Computed values

ordered Mg0.4Cd0.6S0.4Se0.6 (R3m) (fixed Mg2Zn3S2Se3 cell) was studied in DFT (r2SCAN), where its average distance from each atom to its closest neighbor equals 2.426 Å and its Cd-site bond length averaged over the 4 nearest neighbours equals 2.490 Å.